DFT results

* F3 H1 K4 (P4/mmm): SevenNet-0 (machine-learned potential) volume 20.8 Å^3/atom
* Na3InF6 (Fm-3m), at 10 GPa: PBEsol (remark: without LO-TO splitting) maximum zone-center phonon frequency (no LO-TO splitting) 650 cm-1